Formula & System & Theory & Remark & Shortest bond length N-C [Å] & Longest bond length N-C [Å] & Bond length N-Ti [Å] & Bond length N-Ga (to the surface) [Å] & Height above the adsorbate-free surface's top heavy atom [Å] \\
\hline
hydroxylated (010) surface of β-Ga2O3 with OH densities of 5.8 nm⁻² (terminal) and 5.8 nm⁻² (bridging) & N atom (in C6H18N3Ti; bonded to 2 C and Ti, and to Ga of the surface) of the adsorbed product of the step O-H* + Ti(NMe2)4 → O-Ti(NMe2)3* + HNMe2, surface concentration Γ = 0.73 nm⁻² & r2SCAN+rVV10 & the product may have lower forms & 1.46 & 1.47 & 2.16 & 2.08 & 0.3 \\